Simulation summary

FeNa2O3 [C2/c]
functional: r2SCAN+U
largest atomic moment: 3.08 μB
magnetisation: 0.00 T
lead of parallel spins over the best other order: -58 meV per magnetic atom

ZrMnSi [P-62m]
functional: r²SCAN
largest atomic moment: 3.25 μB
magnetisation: 0.64 T
size of the spin polarisation at Fermi level: 46 %
lead of parallel spins over the best other order: 89 meV per magnetic atom